First-principles data

Q: What does PBE give for Pd3Rh3SbBi5 (space group No. 8) (uniaxially strained by +1.2% along [010])?
A: The calculated band gap E_g is 0.00 eV.

Task: estimate the WC result for cubic perovskite YAlO3 (under an applied pressure of 5 GPa).
Answer: calculated band gap E_g 2.82 eV

Task: estimate the PBEsol result for MoFe2B4 (space group No. 71) (uniaxially strained by -1.5% along [010], zero transverse strain).
Answer: calculated band gap E_g 0.00 eV

Task: estimate the PBE result for LiAlTi2O6 (space group No. 123) (constrained to the LiAlZr2O6 lattice).
Answer: calculated band gap E_g 0.49 eV